Simulation summary

1. bare Rh(111), reaction Cl* + SiMe3* → SiMe3Cl (ligand's removal by a reducing agent's fragment; following SiMe3Cl → SiMe3* + Cl*; the grafted Si is bonded to one Rh of the surface), 0.99 nm² cell: r2SCAN+rVV10 (remark: not checked against measurements; r2SCAN+rVV10's magnetism here may be an artefact) reaction energy (to the separated products) 1.88 eV, reaction energy (to the adsorbed products, before desorption) 0.99 eV, desorption energy of the gaseous product 0.89 eV
2. O vacancy near the SiO2/Si0.5Ge0.5(001) interface, Si0.5Ge0.5 coherently strained to Si, 0.9 Å into the Si0.5Ge0.5 from interface 1, total charge 0, reaction: Si-Si + H2O → Si-OH + H-Si: DFT-HSE06 (remark: one path at one site in one model; the bonds that change differ from those named; the reactants have a lower arrangement; not checked against measurements) energy of the initial state relative to the neutral site alone and H2O in the gas 0.11 eV
3. the reaction Al(N(CH3)2)2(Me-amd)* → Al(N(CH3)2)2* + Me-amd* on Al-terminated NiAl(100), Me-amd: N,N'-dimethylacetamidinate: RPBE//rev-vdW-DF2 (remark: this method puts whole depositions too far uphill) reaction energy (each species adsorbed separately) -0.41 eV
4. AlN, gallium–lithium complex (Ga_Al–Li_Al), charge -1, spin 1/2, about Cs symmetry, nucleus: Ga with 4 N at 1.92 to 1.97 Å, part of the defect, 1.93 Å from the atom with the most spin: DD-PBE0 on HSE06 geometries (remark: the isotropic part lacks core polarization) isotropic ⁶⁹Ga hyperfine coupling a -89.9 MHz, axial ⁶⁹Ga hyperfine coupling b (A∥ = a + 2b) -0.55 MHz
5. an intermediate of the gas-phase ligand exchange TaHBr4 + BH3 → TaH2Br3 + BH2Br, singlet, with both the old and the new bonds: ωB97X-D3(BJ) Ta-Br distance (bond that the reaction breaks) 2.70 Å, Ta-Br Mayer bond order (bond that the reaction breaks) 0.51, B-H distance (bond that the reaction breaks) 1.27 Å, B-H Mayer bond order (bond that the reaction breaks) 0.60, Ta-H distance (bond that the reaction forms) 1.97 Å, Ta-H Mayer bond order (bond that the reaction forms) 0.33
6. Sn solute at the fcc Ir Σ5 (001) twist boundary, substitutional at Ir site, 2.71 solute atoms/nm²: PBEsol + spin-orbit coupling + Landauer transport (remark: the same calculation in r2SCAN missed its lab check on pure metals' clean boundaries; may not be converged) specific resistance added to the clean boundary's 0.275 fΩ m², specific resistance 0.887 fΩ m², mean electron reflection probability 63.0 %, Landauer conductance per area 0.7108 ×10¹⁵ S/m²
7. Si on Ga's site with added H near the interface of Al2O3 on GaN(0001), Ga-face GaN(0001)/Al2O3, interface no. 1, 3.5 Å on the GaN side: DFT-HSE06 (remark: one site in one model; the passivant doesn't stay bonded at the defect) net spin moment (charge state +1) 1 μB, largest Hirshfeld spin of one atom, on Ga (charge state +1) 0.30 μB
8. p-OSG (SiCOH) with 2 CH3 per 3 Si (cell composition Si27C18O45H54), reaction Si-CH3 + H2S → Si-SH + CH4 of one molecule with one Si-CH3 bond, a single 1.84 Å bond, picked for its low TS energy, between the attacked Si (bound to 3 O, 1 C) and the leaving C (bound to 3 H, 1 Si, angles to the bond 111°, 111°, 111°): r2SCAN+rVV10 (remark: not checked against measurements; the glass is a bond-switching model) energy of the molecule beside the bond before it reacts (relative to the free gas and the empty glass) -0.40 eV
9. hydroxylated α-Al2O3(0001) (15.3 bridging OH/nm²), band of the bend of OH bonded to two Al (the highest in wavenumber of 3 such; 6 modes per cell) at the reacting site before the step O-H* + HfBr4 → O-HfBr3* + HBr, 1.4 nm² per periodic cell: DFT-PBEsol (remark: not checked against measurements) infrared intensity (per cell, field normal to the surface) 51 km/mol
10. C on Si's site with added H near the interface of nitrided SiO2 on the polar faces of 4H-SiC, nitrided SiO2/4H-SiC interface 1 (Si face, (0001)), 0.7 Å into the 4H-SiC: HISS (remark: one site in one model; the passivant doesn't stay bonded at the defect; not checked against measurements) binding energy (positive if bound) relative to a free H atom (charge +1 before and after) 3.95 eV, binding energy (positive if bound) relative to a free H atom (charge 0 before and after) 3.00 eV, binding energy (positive if bound) relative to a free H atom (Fermi level at the VBM of 4H-SiC) 3.95 eV, binding energy (positive if bound) relative to a free H atom (Fermi level at mid-gap of 4H-SiC) 3.00 eV
11. SiH2I adsorbed on a MnP-type RhSi(011) slab (axes b < a < c), Si-terminated and precovered with 20.2 Rh per nm², slab cell with a surface area of 1.58 nm²: rev-vdW-DF2 (remark: this method missed its lab check on clean surfaces; an adsorbed state may be short-lived) formation energy (against SiH4(g), HI(g) and H2(g)) -3.88 eV, change in adsorption energy from the clean surface (positive if weaker) -1.56 eV
12. reaction Ti(N(CH3)2)2Cl2* → Ti(CH3NCH2)(N(CH3)2)Cl2* + H* on Si-terminated C54-TiSi2(111) precovered with 7.3 CH3 per nm², slab cell with a surface area of 1.36 nm²: r2SCAN+rVV10//rev-vdW-DF2 (remark: the same calculation in rev-vdW-DF2 missed its lab check on clean surfaces' barriers; the surface itself rearranges; the layer rearranges into a lower form than its reference; an adsorbed state may be short-lived; the layer has a lower arrangement that the search missed; counts from the reactant's rearranged layer; may include a further rebuilding of the surface) activation barrier from the adsorbed reactant 1.64 eV
13. C-type Y2O3, hydrogen–hydrogen complex (H_i–H_i), charge -1, spin 1/2, about C3 symmetry, nucleus: Y with 6 O at 2.26 to 2.32 Å and 1 H at 2.46 Å, 2.46 Å from the atom with the most spin, mean of 3 alike: PBEsol on HSE06 geometries (remark: this charge is never the stable one; the isotropic part lacks core polarization) isotropic ⁸⁹Y hyperfine coupling a 5.54 MHz, axial ⁸⁹Y hyperfine coupling b (A∥ = a + 2b) -0.18 MHz
14. beta-Ga2O3 [C2/m], Mo on Ga's site, charge 0, spin 3/2, on the Ga site with 6 O at a mean 2.00 Å, about Cs symmetry, nucleus: Ga with 4 O at 1.82 to 1.86 Å, 3.4 Å from the atom with the most spin, mean of 2 alike: PBEsol on HSE06 geometries quadrupole coupling eQVzz/h of ⁶⁹Ga 18.4 MHz, net spin on the atom (in its Voronoi cell) 0.007 electrons
15. gas-phase ligand exchange MoHCp(CO)3 + SiH2Cl2 → MoCpCl(CO)3 + SiH3Cl: r2SCAN-D4//ωB97X-D3(BJ) (remark: not checked against measurements; part of the path wasn't followed, so the barrier may be higher) activation enthalpy at 298 K (from separated reactants, singlet path) 157.1 kJ/mol
16. unsupported (-111) nanosheet comprising 6 cationic layers of m-ZrO2 (P21/c), dopants in the second cation layer: 2 La for Zr and 1 O vacancy in a bare 2×1 cell of 89 Å²: r2SCAN on r2SCAN+rVV10 geometries (remark: the same calculation in r2SCAN+rVV10 missed its lab check) segregation energy from the film's middle (negative if favorable) -0.168 eV per La
17. Sc-doped monoclinic HfO2 (P21/c) with Sc on 6.25% of cation sites and charge-compensating vacancies on 1.56% of O sites, epitaxially strained to the (001) plane of the polar phase at 0% biaxial strain, in its own lowest-energy orientation, single Hf30Sc2O63 SQS: DFT-r2SCAN (remark: not checked against measurements) energy relative to the polar Pca21 film -52.8 meV per formula unit
18. amorphous SiO2 with 4.1 OH/nm², band of the Mo-O stretch of O bonded to Mo (one mode per cell) at the reacting site after the step O-H* + O-MoOCl3* → (O)2MoOCl2* + HCl (earlier: MoOCl4 binds at O-H and loses Cl as HCl), 1.5 nm² per periodic cell: rev-vdW-DF2 (remark: such values missed their lab check in r2SCAN+rVV10; one small patch, and a learned potential made the glass; the product may have lower forms) harmonic wavenumber 1024 cm-1
19. A-La2O3, strontium atom occupying a lanthanum lattice site, charge state -1: DFT-r2SCAN (remark: such values missed their lab check) initial-state O 1s binding-energy shift from the perfect crystal (mean over 3 atoms 2.4 Å from the defect's centre) -0.31 eV, initial-state O 1s binding-energy shift from the perfect crystal (one atom 2.6 Å from the defect's centre) -0.28 eV, initial-state O 1s binding-energy shift from the perfect crystal (mean over 2 atoms 2.8 Å from the defect's centre) -0.20 eV, initial-state O 1s binding-energy shift from the perfect crystal (one atom 2.9 Å from the defect's centre) -0.20 eV, initial-state O 1s binding-energy shift from the perfect crystal (one atom 3.6 Å from the defect's centre) -0.08 eV
20. hydroxylated MgO(111) surface (13.1 bridging OH/nm²), gain peak (mostly the C-H stretch of CH3 bonded to N; the 3rd highest in wavenumber of 3 such) in the infrared difference spectrum (after less before, reacting groups only, field normal to the surface, 20 cm-1 line width) of the step O-H* + Hf(NMe2)4 → O-Hf(NMe2)3* + HNMe2, 0.9 nm² per periodic cell: r2SCAN+rVV10 (remark: such values missed their lab check in r2SCAN+rVV10; the product may have lower forms) harmonic wavenumber 2868 cm-1
21. 4-layer GaS with AbbA BccB CbbC AccA stacking, stacking sequence read from the bottom up, capital letters denote anions: rev-vdW-DF2 (remark: not checked against measurements) calculated band gap 1.74 eV
22. GeO2 (amorphous), reaction Ge-O + NH3 → Ge-NH2 + H-O of one molecule with one Ge-O bond, single bond chosen as typical (1.76 Å), attacked Ge with O neighbours at 1.76/1.76/1.76/1.77 Å, leaving O linked to 2 Ge at 126° to the bond: PBE0-D3(BJ) on r2SCAN+rVV10 geometries (remark: not checked against measurements; a learned potential made the glass; other bonds change too; includes a lasting rearrangement of the glass) energy of the molecule beside the bond before it reacts (relative to the free gas and the empty glass) -1.02 eV
23. a single Nb adatom on bare TiC(100): rev-vdW-DF2 (remark: the same calculation in r2SCAN+rVV10 missed its lab check on barriers) hopping diffusion barrier in the easiest direction 0.873 eV
24. the reaction Al(CH3)2Cl* → Al(CH3)2* + Cl* on Al/Co-terminated CoAl(110) precovered with 14.3 Al per nm², 0.91 nm² cell: RPBE//rev-vdW-DF2 (remark: the clean surface's value is doubtful; further bonds break past the saddle) energy of the transition state less that on the clean surface, both relative to the gas -0.24 eV
25. BN [F-43m], C on B's site, net spin 1 μB at charge 0 and 0 μB at charge -1: DFT-HSE06 (remark: one charge is never the lowest (negative U); such values missed their lab check) emission width at 0 K (hole capture at charge -1) 0.81 eV
26. TaB2 [P6/mmm], Be migration by the vacancy mechanism, on Ta's site, paired with a vacancy of Ta: RPBE on r2SCAN geometries (remark: the same calculation in r2SCAN missed its lab check) activation energy of diffusion at a fixed vacancy concentration 4.59 eV
27. MgZnSe2 [P-4m2], Ta on Mg's site, an ordered alloy: DD-RSH-CAM distance from the Ta atom to its nearest neighbour, Se (charge -1) 2.55 Å, displacement of the Ta atom from the lattice site (charge -1) 0.37 Å
28. HfSiO4 (amorphous), reaction Hf-O + H2S → Hf-SH + H-O of one molecule with one Hf-O bond, at one 2 Å bond picked for a low transition state, with the attacked Hf bonded to 6 O, and the leaving O to 1 Si and 1 Hf at an angle of 164° to the bond, in the product: r2SCAN+rVV10 (remark: a learned potential made the glass; other bonds change too; the attacked bond doesn't fully break) distance from the attacked Hf to the leaving O 2.40 Å, distance from the attacked Hf to the molecule's S 2.78 Å, distance from the molecule's S to the transferred H 3.21 Å, distance from the leaving O to the transferred H 0.98 Å
29. amorphous Ga-Zn oxide (Ga:Zn = 2:1), Ga atom (with a share of the trapped electrons; neighbours O at 1.83, 1.86 and 1.91 Å; nearest metal Zn at 2.49 Å; 1.57 Å from the defect) at an O vacancy (charge 0; the missing O was bonded to 2 Ga and 1 Zn; nearest metals Ga at 1.5 Å, Ga at 1.6 Å, Zn at 1.6 Å, Zn at 3.7 Å and Ga at 3.8 Å): LAK on r2SCAN geometries (remark: such values missed their lab check; a learned potential made the glass; the sign means little, as η is near 1) quadrupole coupling C_Q of ⁷¹Ga 13.4 MHz, field-gradient asymmetry η 0.92
30. bare Ru(0001), band of the symmetric Ru-Si stretch of SiH bonded to three Ru (mixed with the wag of H bonded to Ru and Si; one mode per cell) at the reacting site before the step Cl* + SiH3* → SiH3Cl (earlier: SiH3Cl dissociates at its bond to Cl), 1.0 nm² cell: rev-vdW-DF2 mean length of the stretching bonds 2.372 Å
31. bare W(110), band of the antisymmetric deformation of CH3 bonded to Si and W (mixed with the umbrella of CH3 bonded to Si and W; the lower in wavenumber of 2 such; 2 modes per cell) at the reacting site after the step SiMe3(NMe2) → SiMe3* + NMe2*, 1.1 nm² cell: rev-vdW-DF2 (remark: such values missed their lab check in r2SCAN+rVV10; the product may have lower forms) harmonic wavenumber (intensity-weighted mean) 1273 cm-1
32. gaseous SnH3Me, name: trihydrido(methyl)tin: binary-encounter-Bethe (BEB) theory on G0W0 levels//ωB97X-D3(BJ) (remark: not checked against measurements) electron energy at the peak of the ionization cross section 60 eV